Simulation summary

Task: estimate the DFT (LDA) result for the (112̄0) face of trigonal InBP₂ (P3m1, trigonal) (3.7 Å thick).
Answer: E_vac − E_CBM 4.6 eV

Q: What does DFT-PBE give for the (112̄0) face of rhombohedral Pb₄SnS₅ (R3̄m, rhombohedral) (8.4 Å thick)?
A: The surface energy γ is 0.2 J/m2.

Q: What does DFT (LDA) give for the (111) surface of L12 ZrIr3 (Pm-3m) (9.2 Å film)?
A: The density of states within about 0.2 eV of the Fermi energy is 1.054 states/eV per atom.

Q: What does DFT-PBE give for a neutral tantalum vacancy defect (Vac_Ta) (next to 8 W) in tetragonal Ta₂W (P4/mmm, tetragonal) (periodic cell with 24 atoms)?
A: The density of states within about 0.4 eV of the Fermi energy is 1.045 states/eV per atom.